Calculated properties

Y3Se2 in R-3m, no. 166, (11-20) surface plane, 7.8 Å film
functional: r2SCAN meta-GGA
work function: 2.87 eV